Calculated properties

monoclinic HfO<sub>2</sub>, W–vacancy complex (W<sub>Hf</sub>–V<sub>O</sub>), on the O site with 3 Hf neighbours at a mean 2.08 Å, net spin 3 μB at charge -1 and 2 μB at charge -2 by r²SCAN (remark: the spin is unsure; such energies were too low in their lab check) -> Franck-Condon photoionization energy for electron release from charge -2 1.48 eV
diamond-cubic Ge (Fd-3m), C on Ge's site next to P on Ge's site, net spin 1 μB at charge 0 and 0 μB at charge -1 by r²SCAN (remark: the pair isn't bound at some charges; such energies were too low in their lab check) -> Franck-Condon photoionization energy for electron release from charge -1 0.16 eV, vertical luminescence energy for valence-band hole capture, initial defect charge -1 0.29 eV
Si2N2O (Cmc21), Bi on Si's site, net spin 0 μB at charge -1 and 1 μB at charge -2 by DD-r2SCAN (remark: it has rearranged away from the named sites; one charge is never the lowest (negative U); such values missed their lab check) -> Franck-Condon photoionization energy for electron release from charge -2 2.46 eV, vertical luminescence energy for valence-band hole capture, initial defect charge -2 5.59 eV
Si, C–N complex (C<sub>Si</sub>–N<sub>i</sub>), net spin 1 μB at charge 0 and 0 μB at charge -1 by HISS (remark: such values missed their lab check) -> Franck-Condon photoionization energy for electron release from charge -1 0.32 eV, vertical luminescence energy for valence-band hole capture, initial defect charge -1 1.10 eV
β-Si<sub>3</sub>N<sub>4</sub>, C–vacancy complex (C<sub>Si</sub>–V<sub>N</sub>), on the N site with 3 Si neighbours at a mean 1.74 Å, net spin 0 μB at charge -1 and 1 μB at charge -2, in a metastable form at charge -2 by DD-r2SCAN (remark: such values missed their lab check) -> Franck-Condon photoionization energy for electron release from charge -2 1.95 eV, vertical luminescence energy for valence-band hole capture, initial defect charge -2 5.00 eV, vertical optical ionization energy, hole to the valence band, initial charge state -1 6.93 eV
wurtzite GaN (P63mc), As on N's site next to a vacancy of N, net spin 1 μB at charge 0 and 0 μB at charge -1 by HISS (remark: such values missed their lab check) -> Franck-Condon photoionization energy for electron release from charge -1 1.60 eV, vertical luminescence energy for valence-band hole capture, initial defect charge -1 2.46 eV, vertical optical ionization energy, hole to the valence band, initial charge state 0 4.04 eV
3C-SiC (F-43m), Au on Si's site, net spin 2 μB at charge -1 and 1 μB at charge -2 by DD-r2SCAN (remark: the spin is unsure; such values missed their lab check) -> Franck-Condon photoionization energy for electron release from charge -2 0.51 eV, vertical luminescence energy for valence-band hole capture, initial defect charge -2 2.09 eV, vertical optical ionization energy, hole to the valence band, initial charge state -1 2.60 eV
bixbyite In2O3 (Ia-3), Se on O's site, net spin 0 μB at charge +4 and 1 μB at charge +3 by DD-r2SCAN (remark: it has rearranged away from the named sites; one charge is never the lowest (negative U); such values missed their lab check) -> Franck-Condon photoionization energy for electron release from charge +3 3.29 eV